Calculated properties

Zr<sub>2</sub>TaS<sub>6</sub> [C2/m] by LDA → electronic DOS in a window of about ±0.2 eV centered on the Fermi energy 0.347 states/eV per atom
PdPt<sub>2</sub>Si<sub>4</sub> [R-3m] by r²SCAN → electronic DOS in a window of about ±0.2 eV centered on the Fermi energy 0.304 states/eV per atom
Cu3Au-type PtNi<sub>3</sub>, [110] axis strained uniaxially by -1.5% by optPBE-vdW → electronic DOS in a window of about ±0.2 eV centered on the Fermi energy 1.670 states/eV per atom, ⟨v<sub>F</sub>⟩ 2.443 10⁵ m/s, degree of spin polarisation around E<sub>F</sub> -65.06 %, largest on-site spin moment 0.695 μB, energy difference ΔE with respect to the unstrained lattice 2.274 meV per atom, uniaxial stress (+ tensile, − compressive) -3.929 GPa
Ta<sub>3</sub>WB<sub>3</sub> [R3m] by r²SCAN+rVV10 → electronic DOS in a window of about ±0.2 eV centered on the Fermi energy 0.391 states/eV per atom
rock-salt HgO [Fm-3m] by r²SCAN → electronic DOS in a window of about ±0.2 eV centered on the Fermi energy 0.375 states/eV per atom, ⟨v<sub>F</sub>⟩ 3.023 10⁵ m/s
W5Al2C3 [R-3m], at 10 GPa by r²SCAN → electronic DOS in a window of about ±0.2 eV centered on the Fermi energy 0.599 states/eV per atom
In<sub>3</sub>GaAs<sub>3</sub>P [P4/mmm] by r²SCAN → electronic DOS in a window of about ±0.2 eV centered on the Fermi energy 0.501 states/eV per atom
YC2 [C2/c] by AM05+U → electronic DOS in a window of about ±0.2 eV centered on the Fermi energy 0.251 states/eV per atom
MgPtGa [P-6m2] by r²SCAN → electronic DOS in a window of about ±0.2 eV centered on the Fermi energy 0.283 states/eV per atom, ⟨v<sub>F</sub>⟩ 8.382 10⁵ m/s, relative energy vs. the I4mm polymorph -35.60 meV per atom
MoW<sub>2</sub>Se<sub>3</sub>Te<sub>3</sub> [P3m1] by optB88-vdW → electronic DOS in a window of about ±0.2 eV centered on the Fermi energy 0.382 states/eV per atom
FeIr<sub>2</sub>Co [Pmmn], (001)-plane biaxial strain: -1% by MS-B86bl → electronic DOS in a window of about ±0.2 eV centered on the Fermi energy 0.964 states/eV per atom, degree of spin polarisation around E<sub>F</sub> 41.39 %, largest on-site spin moment 2.326 μB
Ba<sub>4</sub>SiGe<sub>3</sub> [Cm], +1.6% [010] uniaxial strain, lateral dimensions fixed by r²SCAN → electronic DOS in a window of about ±0.2 eV centered on the Fermi energy 0.276 states/eV per atom, energy difference ΔE with respect to the unstrained lattice 1.523 meV per atom, uniaxial stress (+ tensile, − compressive) 0.926 GPa
LaNiCuSi<sub>2</sub> [P4/nmm], (001)-plane biaxial strain: +1.5% by MS-PBEl → electronic DOS in a window of about ±0.2 eV centered on the Fermi energy 0.395 states/eV per atom
Al<sub>5</sub>N<sub>3</sub>PAs [R3m] by rMS-RPBEl → electronic DOS in a window of about ±0.2 eV centered on the Fermi energy 0.109 states/eV per atom
Ce<sub>2</sub>MnIr<sub>4</sub>As<sub>3</sub> [P-4m2] by GGA-PBEsol (remark: not the ground state) → electronic DOS in a window of about ±0.2 eV centered on the Fermi energy 0.856 states/eV per atom, degree of spin polarisation around E<sub>F</sub> 14.62 %, G<sub>VRH</sub> 71.06 GPa, Hill-averaged Young's modulus 188.4 GPa, C<sub>11</sub> 260.0 GPa, C<sub>12</sub> 135.3 GPa
AgMn<sub>2</sub>GaSe<sub>4</sub> [I-42m], keeping the AgZn<sub>2</sub>GaSe<sub>4</sub> lattice by GGA-PBEsol → electronic DOS in a window of about ±0.2 eV centered on the Fermi energy 0.105 states/eV per atom, degree of spin polarisation around E<sub>F</sub> -1.14 %, largest on-site spin moment 4.205 μB
Co<sub>5</sub>AlCu [I4mm], keeping the Co<sub>5</sub>NiCu lattice by r²SCAN → electronic DOS in a window of about ±0.2 eV centered on the Fermi energy 0.691 states/eV per atom, degree of spin polarisation around E<sub>F</sub> -59.28 %, largest on-site spin moment 1.850 μB
Sr<sub>6</sub>IrO [P-31m] by r²SCAN → electronic DOS in a window of about ±0.2 eV centered on the Fermi energy 0.623 states/eV per atom, G<sub>VRH</sub> 7.20 GPa, Hill-averaged Young's modulus 19.06 GPa, C<sub>11</sub> 30.06 GPa, C<sub>12</sub> 9.40 GPa, C<sub>13</sub> 6.77 GPa
Co4CuNiAl2 [Cmmm] by rMS-RPBEl → electronic DOS in a window of about ±0.2 eV centered on the Fermi energy 0.475 states/eV per atom, degree of spin polarisation around E<sub>F</sub> -37.98 %, largest on-site spin moment 1.396 μB
Nb<sub>3</sub>Cr<sub>3</sub>Ge<sub>2</sub> [R32] by r²SCAN → electronic DOS in a window of about ±0.2 eV centered on the Fermi energy 0.487 states/eV per atom
PdF2 [Fm-3m] by SCAN+rVV10 → electronic DOS in a window of about ±0.2 eV centered on the Fermi energy 1.827 states/eV per atom, ⟨v<sub>F</sub>⟩ 1.703 10⁵ m/s, total energy with respect to the rutile-type structure 253.7 meV per atom
NbWMoTe6 [P3m1] by HSEsol+SOC → electronic DOS in a window of about ±0.2 eV centered on the Fermi energy 0.271 states/eV per atom
FeB (iron monoboride) [P-6m2], [1-100] axis strained uniaxially by +1.5% by WC → electronic DOS in a window of about ±0.2 eV centered on the Fermi energy 0.458 states/eV per atom, ⟨v<sub>F</sub>⟩ 3.541 10⁵ m/s
Mo<sub>2</sub>IrPt<sub>5</sub> [Amm2], +2% (001) biaxial strain, out-of-plane dimension fixed by r²SCAN → electronic DOS in a window of about ±0.2 eV centered on the Fermi energy 0.741 states/eV per atom, energy difference ΔE with respect to the unstrained lattice 23.40 meV per atom, mean in-plane stress (negative in compression) 11.91 GPa